First-principles data

compound  system  theory  remark  result
clean InP(001)-2×4 with mixed dimers  neutral Si atom on In's site, 2.77 nm² cell  r2SCAN+rVV10  this method missed its lab check  E_seg (layer 6 → top layer), negative if favorable -0.02 eV; segregation energy from the sixth atomic layer to the second atomic layer (a fourfold site next to one cation) (negative if favourable) -0.33 eV; segregation energy from the sixth atomic layer to the second atomic layer (a fourfold site next to two cations) (negative if favourable) -0.28 eV; segregation energy from the sixth atomic layer to the second atomic layer (a threefold site next to one cation) (negative if favourable) -0.08 eV; E(layer 4) − E(layer 6) -0.46 eV
H-passivated Si(110)  neutral C atom on Si's site, 1.25 nm² cell  rev-vdW-DF2//r2SCAN+rVV10  r2SCAN+rVV10 missed its lab check  E_seg (layer 6 → top layer), negative if favorable -1.15 eV; E_seg(6→2), negative = favourable -0.41 eV; segregation energy from the sixth atomic layer to the third atomic layer, negative if favourable -0.10 eV; E(layer 4) − E(layer 6) -0.04 eV
clean InN(10-10) surface  neutral Ga atom on In's site, 1.61 nm² cell  HSE06-D3(BJ)//r2SCAN+rVV10  r2SCAN+rVV10 missed its lab check  E_seg (layer 6 → top layer), negative if favorable -0.27 eV; E_seg(6→2), negative = favourable -0.23 eV; segregation energy from the sixth atomic layer to the third atomic layer, negative if favourable -0.01 eV; E(layer 4) − E(layer 6) -0.03 eV
−3.0% biaxially strained clean GaN(10-10)  neutral C atom on N's site, 1.24 nm² cell  RPBE//r2SCAN+rVV10  r2SCAN+rVV10 missed its lab check  E_seg (layer 6 → top layer), negative if favorable -0.29 eV; E_seg(6→2), negative = favourable -0.43 eV; segregation energy from the sixth atomic layer to the third atomic layer, negative if favourable 0.02 eV; E(layer 4) − E(layer 6) -0.08 eV